Simulation summary

compound  symmetry  theory  calculated bandgap energy [eV]
Y2Se3S  #1  HSE06  2.40
Pd2NiSiGe3  #8  HSE06  0.00